Computed values

* hexagonal NbLaSi3 (space group P63/mmc, hexagonal): SG4 mean density of states in a window of roughly ±0.2 eV centred on EF 0.518 states/eV per atom
* Al3CuRu2, (010) surface slab, about 12 Å thick ({110} on the underlying cubic axes), with W for the outermost Ru: rMS-RPBEl mean density of states in a window of roughly ±0.2 eV centred on EF 0.421 states/eV per atom
* hexagonal Al3Co2Ti3 (space group P-62m, hexagonal): TM mean density of states in a window of roughly ±0.2 eV centred on EF 0.468 states/eV per atom
* tetragonal Al2Nb3(100) surface (space group P4/mbm, tetragonal), 10.4 Å film: PBEsol mean density of states in a window of roughly ±0.2 eV centred on EF 0.784 states/eV per atom
* RhIr2, (001) surface slab, about 11 Å thick: LDA mean density of states in a window of roughly ±0.2 eV centred on EF 1.123 states/eV per atom
* SrPd2Sb2, (100) film, about 14 Å thick, with Pt for the outermost Pd: PBEsol mean density of states in a window of roughly ±0.2 eV centred on EF 0.484 states/eV per atom
* cubic RhSr2(311) surface (space group Fm-3m, cubic), 10.9 Å film: SCAN+rVV10 (remark: doubtful: the cells may differ in a second way, such as a distortion that only some of them made, so their differences needn't come from the stated change) mean density of states in a window of roughly ±0.2 eV centred on EF 0.636 states/eV per atom
* hexagonal NiRu2Mo3 (space group P-6m2, hexagonal): vdW-DF3-opt1 mean density of states in a window of roughly ±0.2 eV centred on EF 0.873 states/eV per atom
* monoclinic Pt2IrB2(100) surface (space group C2/m, monoclinic), 12.1 Å film: PBEsol mean density of states in a window of roughly ±0.2 eV centred on EF 0.430 states/eV per atom
* hexagonal AlTi2(10-10) surface (space group P-62m, hexagonal), 4.3 Å film: r2SCAN mean density of states in a window of roughly ±0.2 eV centred on EF 0.826 states/eV per atom
* tetragonal Ti2CO (space group I41/amd, tetragonal): PBEsol mean density of states in a window of roughly ±0.2 eV centred on EF 0.379 states/eV per atom, polycrystalline shear modulus in the Voigt-Reuss-Hill approximation 167.8 GPa, aggregate Young's modulus Y (VRH) 409.6 GPa, elastic stiffness constant C11 572.0 GPa, elastic stiffness constant C12 114.0 GPa, elastic stiffness constant C13 104.7 GPa
* MoV3, (100) surface slab, about 9 Å thick ({100} on the underlying cubic axes), with Cr for the outermost V: PBEsol mean density of states in a window of roughly ±0.2 eV centred on EF 0.982 states/eV per atom, spin polarization near EF 23.14 %, highest spin magnetic moment among all atomic sites 2.219 μB